DFT results

Compound, Space group, System, Theory, Result
monoclinic Ba3Sn2Sb4, "C2/m, monoclinic", -, r2SCAN+rVV10, electric field gradient Vzz at Sn -8.22 ×10²¹ V/m²; EFG asymmetry parameter η at the Sn site 0.25
trigonal BaGaIO6, "P312, trigonal", -, r²SCAN, electron eff. mass (ab plane) 0.58 m₀; electron effective mass along [001] 0.72 m₀
rhombohedral Cd2TeSe, "R3m, rhombohedral", -, GW (G0W0@r2SCAN), calculated minimum direct band gap 1.30 eV; Z_VBM 0.77; renormalisation factor Z at the conduction-band minimum 0.79; calculated fundamental gap including spin–orbit effects 1.05 eV; calculated min. direct gap (incl. SOC) 1.05 eV
tetragonal Na2SrBiH, "P4/mmm, tetragonal", -, r2SCAN+rVV10, shortest Na–H distance 2.42 angstrom; shortest Sr–H distance 2.60 angstrom; shortest Sr–Bi distance 3.43 angstrom
rhombohedral BaF3, "R-3m, rhombohedral", -, r²SCAN, formation energy -3.14 eV per atom
orthorhombic TaCoRuPt, "Pmmm, orthorhombic", recoil-free γ-ray resonance absorption by ruthenium-99, r²SCAN, Ru IS vs. Ru metal -0.13 mm/s; signed quadrupole coupling constant (QCC) of Ru 0.45 mm/s; electric field gradient Vzz at Ru 5.86 ×10²¹ V/m²; EFG asymmetry parameter η at the Ru site 0.68
Mg5ZnIn2, P63/mmc, -, r²SCAN, R at λ = 450 nm 81 %; R at λ = 550 nm 79 %; R at λ = 633 nm 76 %; R at λ = 650 nm 75 %
CeAg2CuCl8, P-1, -, r2SCAN+U+rVV10, electric field gradient Vzz at Ag -3.07 ×10²¹ V/m²; EFG asymmetry parameter η at the Ag site 0.66; electric field gradient Vzz at Cu -12.2 ×10²¹ V/m²; EFG asymmetry parameter η at the Cu site 0.26; absolute value of the nuclear quadrupole coupling constant of copper 64.7 MHz; frequency of the uppermost Cu NQR line 32.7 MHz